Calculated properties

compound; space group; theory; shear modulus [GPa]; Young's modulus [GPa]
La3SnO; Pm-3m; r2SCAN+rVV10; 39; 100